formula  space group  functional  lowest optical-branch frequency at the BZ center (negative for an imaginary mode) [cm⁻¹]
FeSnU  P-62m, no. 189  PET-OMat-S (machine-learned potential)  46.50
AlCo7  Fm-3m, no. 225  PET-OMat-S (machine-learned potential)  92.29